DFT results

Calculations on a Sᵢ center in tantalum silicide (TaSi₂) (space group P6₂22) (S takes a site of Si and pushes that atom out, under 1 bar of S2, if no compound forms) with r2SCAN+rVV10 on rescaled r2SCAN geometries (remark: not checked against measurements) yield a log10 of the equilibrium concentration of dissolved S in atoms per host atom at 100 °C of -65.5, a log10 of the equilibrium concentration of dissolved S in atoms per host atom at 400 °C of -38.4 and a log10 of the equilibrium concentration of dissolved S in atoms per host atom at 800 °C of -25.8.
Calculations on S bound to a monovacancy in Ru (space group P6₃/mmc) (vacancies in equilibrium, under 1 bar each of H2S and H2, if no compound forms) with r2SCAN+rVV10 on rescaled r2SCAN geometries (remark: not checked against measurements) yield a log10 of the equilibrium concentration of dissolved S in atoms per host atom at 100 °C of -26.7, a log10 of the equilibrium concentration of dissolved S in atoms per host atom at 400 °C of -15.3 and a log10 of the equilibrium concentration of dissolved S in atoms per host atom at 800 °C of -9.9.
With RPBE on rescaled r2SCAN geometries, we obtain for a Sᵢ center in iridium oxide (IrO₂) (space group P4₂/mnm) (S takes a site of O and pushes that atom out, under 1 bar of S2, if no compound forms) (remark: not checked against measurements) a log10 of the equilibrium concentration of dissolved S in atoms per host atom at 100 °C of -58.4, a log10 of the equilibrium concentration of dissolved S in atoms per host atom at 400 °C of -34.8 and a log10 of the equilibrium concentration of dissolved S in atoms per host atom at 800 °C of -23.8.